Simulation summary

Crystal	Space group	Case	Method	Result
beryllium mercury telluride Be₂Hg₅Te₇	R3m	-	PET-OMat-S (machine-learned potential)	bulk modulus 36 GPa
Au-Cu-Sn compound Au₂CuSn	R3m	biaxial ε∥ = -1.5%, (101̄0) plane	SG4	volume 18.3 Å³/atom
indium gallium aluminum antimonide In₄Ga₃AlSb₈	P4̄m2	-	AK13	me* 0.04 m0
cobalt indium germanide Co₃In₂Ge	Cmmm	-	PBEsol	volume 13.7 Å³/atom